a-Al2O3 with a surface OH coverage of 7.2 per nm², reaction O-H* + MoO2Cl2 → O-MoO2Cl* + HCl at a full inhibitor layer of trichloro(propyl)silane (bound by Si(nPr)Cl3 + H* → SiC3H7Cl2* + HCl; 2.7 per nm²), 1.11 nm² surface unit cell, gas-phase pressure of 10 Pa; transition-state theory on ωB97M-V//r2SCAN+rVV10 (remark: not checked against measurements; from a constrained structure, not a true saddle; one patch of a glass that a learned potential made; the slab has a lower form; with estimated vibrations); activation energy of the reaction from the adsorbed state, from the local Arrhenius slope at 400 °C 0.91 eV; log10 of the first-order rate constant for reaction of the adsorbed species, in s⁻¹, at 400 °C 4.6; base-10 logarithm of the reactive sticking coefficient, 400 °C -7.2
amorphous SiO2 with 4.1 OH per nm², reaction O-H* + Hf(OtBu)4 → O-Hf(OtBu)3* + tBuOH (Hf(OtBu)4 = tetrakis(tert-butoxo)hafnium) at a full inhibitor layer of acetic acid (bound by AcOH + OH* → C2H3O2* + H2O; 3.4 per nm²), 1.45 nm² cell, gas at 10 Pa; transition-state theory on r2SCAN+rVV10 (remark: not checked against measurements; an unconfirmed saddle; one patch of a glass that a learned potential made; the slab has a lower form; with estimated vibrations); activation energy of the reaction from the adsorbed state, from the local Arrhenius slope at 250 °C 0.77 eV; log10(A / s⁻¹) for the reaction from the adsorbed state at 250 °C 13.1; log10 of the first-order rate constant for reaction of the adsorbed species, in s⁻¹, at 250 °C 5.7; decadic logarithm of the reverse reaction rate constant, k in s⁻¹, at 250 °C 12.6; base-10 logarithm of the reactive sticking coefficient, 250 °C -5.7
Co native oxide surface model: wurtzite CoO(0001), 5.7 OH/nm², all bridging, reaction MoCl5 → MoCl4* + Cl* at a full inhibitor layer of aniline (bound by aniline + OH* → C6H6N* + H2O; 3.6 per nm²), 1.40 nm² surface unit cell, gas-phase pressure of 10 Pa; transition-state theory on optB88-vdW//r2SCAN+rVV10 (remark: not checked against measurements; from a constrained structure, not a true saddle; its electronic state is in doubt; the adsorbed precursor is ionized, so this holds only at about one per cell; the rate leaves out the wait in a deeper state, so may be far too fast; the top may be a constrained point on the way into the layer; this method nearly closes the oxide's gap; with estimated vibrations); activation energy of the reaction from the adsorbed state, from the local Arrhenius slope at 400 °C 0.63 eV; log10 of the first-order rate constant for reaction of the adsorbed species, in s⁻¹, at 400 °C 7.8; log10 of the forward turnover frequency in s⁻¹ at 400 °C, neglecting the reverse reaction 4.1
Cu(111) (clean surface), reaction [C6H6N]* + SiH2I2 → I* + [C6H6N]SiH2I at a full inhibitor layer of aniline (bound by aniline → C6H6N* + ½ H2; 5.4 per nm²), less one molecule per cell,, 1.48 nm² surface unit cell, gas-phase pressure of 10 Pa; transition-state theory on r2SCAN+rVV10 (remark: not checked against measurements; from a constrained structure, not a true saddle; the top may be a constrained point on the way into the layer; with estimated vibrations); activation energy of the reaction from the adsorbed state, from the local Arrhenius slope at 400 °C 0.82 eV; log10(A / s⁻¹) for the reaction from the adsorbed state at 400 °C 14.2; log10 of the first-order rate constant for reaction of the adsorbed species, in s⁻¹, at 400 °C 8.0; decadic logarithm of the reverse reaction rate constant, k in s⁻¹, at 400 °C -6.2; base-10 logarithm of the reactive sticking coefficient, 400 °C -7.2
beta-Si3N4 (0001) with 6.0 OH and 6.0 NH groups per nm², reaction O-H* + Ru(dmbd)(CO)3 → O-Ru(CO)3(dmbd·H)* (Ru(dmbd)(CO)3 = tricarbonyl(2,3-dimethylbutadiene)ruthenium), 1.50 nm² surface unit cell, gas-phase pressure of 10 Pa; transition-state theory on optB88-vdW//r2SCAN+rVV10 (remark: r2SCAN+rVV10 missed its lab check on sticking probabilities; the saddle may be that of another motion; the slab has a lower form); activation energy of the reaction from the adsorbed state, from the local Arrhenius slope at 250 °C 1.18 eV; log10 of the first-order rate constant for reaction of the adsorbed species, in s⁻¹, at 250 °C 1.2; decadic logarithm of the reverse reaction rate constant, k in s⁻¹, at 250 °C 4.0; log10 of the forward turnover frequency in s⁻¹ at 250 °C, neglecting the reverse reaction -6.3
Ru(0001) (clean surface), reaction [C2H3O2]* + HfCl4 → Cl* + [C2H3O2]HfCl3* at a full inhibitor layer of acetic acid (bound by AcOH → C2H3O2* + ½ H2; 7.6 per nm²), less one molecule per cell,, 1.57 nm² surface unit cell, gas-phase pressure of 10 Pa; transition-state theory on rev-vdW-DF2//r2SCAN+rVV10 (remark: not checked against measurements; a higher saddle may lie on the way; with estimated vibrations); activation energy of the reaction from the adsorbed state, from the local Arrhenius slope at 250 °C 0.59 eV; log10 of the first-order rate constant for reaction of the adsorbed species, in s⁻¹, at 250 °C 7.5; decadic logarithm of the reverse reaction rate constant, k in s⁻¹, at 250 °C 1.3; log10 of the forward turnover frequency in s⁻¹ at 250 °C, neglecting the reverse reaction 1.3
Co(0001) (clean surface), reaction [C4H7O]* + HfCl4 → Cl* + [C4H7O]HfCl3* at a full inhibitor layer of butanal (bound by butanal → C4H7O* + ½ H2; 6.1 per nm²), less one molecule per cell,, 1.47 nm² surface unit cell, gas-phase pressure of 10 Pa; transition-state theory on r2SCAN+rVV10 (remark: not checked against measurements; from a constrained structure, not a true saddle; the reference layer relaxed to a lower form; the top may be a constrained point on the way into the layer; with estimated vibrations); activation energy of the reaction from the adsorbed state, from the local Arrhenius slope at 250 °C 0.59 eV; log10(A / s⁻¹) for the reaction from the adsorbed state at 250 °C 12.4; log10 of the first-order rate constant for reaction of the adsorbed species, in s⁻¹, at 250 °C 6.7; decadic logarithm of the reverse reaction rate constant, k in s⁻¹, at 250 °C -0.6; log10 of the forward turnover frequency in s⁻¹ at 250 °C, neglecting the reverse reaction -3.2
Mo(110) (clean surface), reaction Mo(CO)6 → Mo(CO)5* + CO* at a full inhibitor layer of butanal (bound by butanal → C4H7O* + ½ H2; 5.9 per nm²), less one molecule per cell,, 1.54 nm² surface unit cell, gas-phase pressure of 10 Pa; transition-state theory on optB88-vdW//r2SCAN+rVV10 (remark: not checked against measurements; with estimated vibrations); activation energy of the reaction from the adsorbed state, from the local Arrhenius slope at 250 °C 1.73 eV; log10 of the first-order rate constant for reaction of the adsorbed species, in s⁻¹, at 250 °C -7.7; decadic logarithm of the reverse reaction rate constant, k in s⁻¹, at 250 °C -6.0; base-10 logarithm of the reactive sticking coefficient, 250 °C -19.9
amorphous Si2N2O with 1.7 NH2, 3.4 OH and 3.4 NH per nm², reaction O-H* + SiH4 → O-SiH3* + H2, 1.18 nm² cell, gas at 10 Pa; transition-state theory on ωB97M-V//r2SCAN+rVV10 (remark: r2SCAN+rVV10 missed its lab check on sticking probabilities; its edge-sharing tetrahedra may be unusually reactive; one patch of a glass that a learned potential made; the slab has a lower form); activation energy of the reaction from the adsorbed state, from the local Arrhenius slope at 250 °C 1.42 eV; log10 of the first-order rate constant for reaction of the adsorbed species, in s⁻¹, at 250 °C -2.2; decadic logarithm of the reverse reaction rate constant, k in s⁻¹, at 250 °C -8.7; base-10 logarithm of the reactive sticking coefficient, 250 °C -14.3
Si(100)-(2×1) with H-Si-Si-H surface dimers (one H per dimer atom), reaction Si-H* + Ru(tmm)(CO)3 → Si-Ru(CO)3(tmm·H)* (Ru(tmm)(CO)3 = tricarbonyl(trimethylenemethane)ruthenium), 1.18 nm² surface unit cell, gas-phase pressure of 10 Pa; transition-state theory on HSE06-D3(BJ)//r2SCAN+rVV10 (remark: r2SCAN+rVV10 missed its lab check on sticking probabilities; from a constrained structure, not a true saddle; with estimated vibrations); activation energy of the reaction from the adsorbed state, from the local Arrhenius slope at 250 °C 1.52 eV; log10 of the first-order rate constant for reaction of the adsorbed species, in s⁻¹, at 250 °C -0.9; decadic logarithm of the reverse reaction rate constant, k in s⁻¹, at 250 °C -3.8; log10 of the forward turnover frequency in s⁻¹ at 250 °C, neglecting the reverse reaction -9.9
bare TiN(100) slab, reaction Ru(EtCp)2 → C14H17Ru* + H* (by C-H scission, on the surface's metal atoms; Ru(EtCp)2 = bis(ethylcyclopentadienyl)ruthenium) at a full inhibitor layer of 1,3-dimethylimidazol-2-ylidene (bound by IMe → C5H7N2* + ½ H2; 3.4 per nm²), 1.78 nm² surface unit cell, gas-phase pressure of 10 Pa; transition-state theory on optB88-vdW//r2SCAN+rVV10 (remark: not checked against measurements; its electronic state is in doubt; with estimated vibrations); activation energy of the reaction from the adsorbed state, from the local Arrhenius slope at 250 °C 1.94 eV; log10 of the first-order rate constant for reaction of the adsorbed species, in s⁻¹, at 250 °C -5.2
amorphous InGaZnO4 with 6.9 OH per nm², reaction HfCl4 → HfCl3* + Cl*, 1.16 nm² cell, gas at 10 Pa; transition-state theory on optB88-vdW//r2SCAN+rVV10 (remark: r2SCAN+rVV10 missed its lab check on sticking probabilities; a lower path may exist; an unconfirmed saddle; includes a rearrangement of the surface; one patch of a glass that a learned potential made; other bonds change too; the adsorbed molecule has a nearly broken bond; the slab has a lower form; with estimated vibrations); activation energy of the reaction from the adsorbed state, from the local Arrhenius slope at 250 °C 1.34 eV; log10 of the first-order rate constant for reaction of the adsorbed species, in s⁻¹, at 250 °C -0.1; log10 of the forward turnover frequency in s⁻¹ at 250 °C, neglecting the reverse reaction -0.1